{"formula": "Mn3Pt", "sg": "P-4m2", "case": "+1.6% uniaxial strain along [100], other dimensions held", "xc": "r²SCAN", "mean density of states in a window of roughly ±0.4 eV centred on EF [states/eV per atom]": 0.611, "max. atomic spin moment ms [Bohr magnetons]": 3.540, "measured": "unstrained Mn3Pt (cubic, Pm-3m): ordered moment 3 μB (for Mn, 77 K)"}
{"formula": "Ni3Pt5", "sg": "Cmmm", "case": "FM spin arrangement", "xc": "MS-B86bl", "mean density of states in a window of roughly ±0.4 eV centred on EF [states/eV per atom]": 1.177, "spin polarisation in the vicinity of the Fermi level [%]": -35.74, "max. atomic spin moment ms [Bohr magnetons]": 0.913}
{"formula": "GaPd6Zr", "sg": "Amm2", "case": "biaxially strained by +1.5% in the (001) plane", "xc": "r²SCAN", "mean density of states in a window of roughly ±0.4 eV centred on EF [states/eV per atom]": 0.408, "strain energy per atom [meV/atom]": 5.955, "mean in-plane normal stress in the tension-positive convention [GPa]": 4.093}
{"formula": "Ni8Pt4Co", "sg": "C2/m", "xc": "optPBE-vdW", "mean density of states in a window of roughly ±0.4 eV centred on EF [states/eV per atom]": 1.435, "spin polarisation in the vicinity of the Fermi level [%]": -47.73, "max. atomic spin moment ms [Bohr magnetons]": 1.763}
{"formula": "AlCu4", "sg": "P2_13", "case": "biaxially strained by +1% in the (001) plane", "xc": "r²SCAN", "remark": "doubtful", "mean density of states in a window of roughly ±0.4 eV centred on EF [states/eV per atom]": 0.286, "strain energy per atom [meV/atom]": 1.229}
{"formula": "Mn4Ti6ZrHf", "sg": "I4/mmm", "case": "under 15 GPa", "xc": "HSE06", "remark": "doubtful: the average over energy may be far from the value at the Fermi level itself, and can even change the other way", "mean density of states in a window of roughly ±0.4 eV centred on EF [states/eV per atom]": 0.589}
{"formula": "CaTi2O4", "sg": "Cmcm", "case": "+3% shear strain between [100] and [001]", "xc": "GFN1-xTB (tight binding)", "mean density of states in a window of roughly ±0.4 eV centred on EF [states/eV per atom]": 0.830, "strain energy per atom [meV/atom]": 0.839, "shear stress σs [GPa]": 1.614}
{"formula": "SnMo4STe9", "sg": "Cm", "xc": "LDA", "mean density of states in a window of roughly ±0.4 eV centred on EF [states/eV per atom]": 0.373}
{"formula": "Sn2ZrTe6", "sg": "P-31c", "xc": "LDA", "mean density of states in a window of roughly ±0.4 eV centred on EF [states/eV per atom]": 0.707}
{"formula": "CdZnAg4O8", "sg": "F-43m", "case": "fixed Cu4ZnCdO8 cell", "xc": "optB88-vdW", "remark": "doubtful: the cells may be in different spin or electronic states, so their differences needn't come from the stated change", "mean density of states in a window of roughly ±0.4 eV centred on EF [states/eV per atom]": 0.894}
{"formula": "VKO2", "sg": "C2/m", "case": "fixed KCrO2 cell", "xc": "vdW-DF2", "mean density of states in a window of roughly ±0.4 eV centred on EF [states/eV per atom]": 0.697, "max. atomic spin moment ms [Bohr magnetons]": 1.610}
{"formula": "TiCo6Si4", "sg": "P-6m2", "case": "under 8 GPa", "xc": "WC", "mean density of states in a window of roughly ±0.4 eV centred on EF [states/eV per atom]": 0.708}
{"formula": "C20H10N4Se2", "sg": "P-1", "xc": "PBEsol+D3", "mean density of states in a window of roughly ±0.4 eV centred on EF [states/eV per atom]": 0.065}
{"formula": "In2PdNi", "sg": "Pmm2", "case": "biaxially strained by +0.5% in the (001) plane", "xc": "GAM", "mean density of states in a window of roughly ±0.4 eV centred on EF [states/eV per atom]": 0.447, "strain energy per atom [meV/atom]": 0.481, "mean in-plane normal stress in the tension-positive convention [GPa]": 1.047}
{"formula": "SnCuF6", "sg": "P-31c", "xc": "r²SCAN", "remark": "doubtful: the average over energy may be far from the value at the Fermi level itself, and can even change the other way", "mean density of states in a window of roughly ±0.4 eV centred on EF [states/eV per atom]": 0.328}
{"formula": "PbCu2BeSe4", "sg": "Ama2", "case": "+3% shear, axes [010] and [001]", "xc": "r²SCAN", "mean density of states in a window of roughly ±0.4 eV centred on EF [states/eV per atom]": 0.406, "strain energy per atom [meV/atom]": 1.721, "shear stress σs [GPa]": 0.771}
{"formula": "VSSe", "sg": "Cm", "case": "spin polarization neglected", "xc": "MS0", "mean density of states in a window of roughly ±0.4 eV centred on EF [states/eV per atom]": 0.644}
{"formula": "AlRu12Si3", "sg": "P4/mmm", "xc": "PBEsol", "mean density of states in a window of roughly ±0.4 eV centred on EF [states/eV per atom]": 1.419}
{"formula": "HfTiNi", "sg": "Pnma", "xc": "PBEsol", "remark": "doubtful: the average over energy may be far from the value at the Fermi level itself, and can even change the other way", "mean density of states in a window of roughly ±0.4 eV centred on EF [states/eV per atom]": 0.986}
{"formula": "Nb2Sn3SSe9", "sg": "P3m1", "xc": "TM", "mean density of states in a window of roughly ±0.4 eV centred on EF [states/eV per atom]": 0.293}
{"formula": "IrTaGe", "sg": "P-43m", "xc": "r²SCAN", "mean density of states in a window of roughly ±0.4 eV centred on EF [states/eV per atom]": 0.386, "E − E(F-43m ordering) [meV/atom]": 316.0}
{"formula": "FeMnNbSc", "sg": "P4/nmm", "xc": "TM", "mean density of states in a window of roughly ±0.4 eV centred on EF [states/eV per atom]": 0.962, "max. atomic spin moment ms [Bohr magnetons]": 0.016}
{"formula": "ZrNbPd12Sb2", "sg": "I4/mmm", "case": "+1.6% uniaxial strain along [100], other dimensions held", "xc": "HSE06", "mean density of states in a window of roughly ±0.4 eV centred on EF [states/eV per atom]": 0.364}
{"formula": "Cr2Sc2Ba3As2O5", "sg": "I4/mmm", "case": "biaxially strained by -1% in the (100) plane", "xc": "r²SCAN", "mean density of states in a window of roughly ±0.4 eV centred on EF [states/eV per atom]": 0.265, "max. atomic spin moment ms [Bohr magnetons]": 3.434, "strain energy per atom [meV/atom]": 1.418, "mean in-plane normal stress in the tension-positive convention [GPa]": -1.150}